Zn$_{4}$HgTe$_{5}$ (R3m), under uniaxial strain of +2% in the [0001] direction by DFT-r2SCAN => mean electron effective mass 0.08 electron masses
Zn$_{5}$Au (P4/mmm) by DFT-HSE06 (remark: doubtful: it includes the strain energy of another functional's geometry) => energy relative to the Cmmm structure 44.03 meV/atom
InFeRuTa (F-43m), constrained to the TaRuFeAl lattice by DFT-r2SCAN => net magnetic moment 0.00 μB per atom
Al$_{4}$Mo$_{3}$ (I4/mmm), constrained to the Fe$_{3}$Al$_{4}$ lattice by DFT-HSE06 => computed band gap 0.00 eV
Cu$_{4}$ScGd (Pmma) by DFT-HSE06 => net magnetic moment 1.24 μB per atom
BiAgSiSe$_{4}$ (P1) by DFT-r2SCAN (remark: doubtful) => hole mass (harmonic mean over directions) 0.985 m_e
PtLaCd$_{2}$ (Cmcm) by GAM (remark: doubtful: it includes the strain energy of another functional's geometry) => formation energy -0.42 eV per atom
Zr6MnAu (Fmmm) by DFT-r2SCAN => density of states within about 0.4 eV of the Fermi level 0.993 states/eV per atom
GaIn$_{2}$Te$_{2}$S (P4mm), at a pressure of 1 GPa by DFT (LDA) => volume 25.8 Å³ per atom
Co$_{4}$FeMn$_{3}$ (Pmmm) by PET-OMat-S (machine-learned potential) => shear modulus (Hill average) 94.05 GPa, Young's modulus (Hill average) 235.0 GPa, Poisson's ratio (Hill average) 0.249, longitudinal speed of sound in a polycrystal 5.888 km/s, transverse speed of sound in a polycrystal 3.403 km/s, elastic Debye temperature 495.9 K
CoRu$_{3}$NbHf$_{3}$ (Amm2) by DFT-PBEsol => formation energy -0.54 eV per atom
HfNbPtS6 (P3m1), -1% uniaxial strain along [11-20] by PBEsol+DMFT => largest lasting moment of a d shell in the paramagnet 0.219 μB, largest instantaneous moment of a d shell 1.682 μB, mass enhancement of the quasiparticles 1.157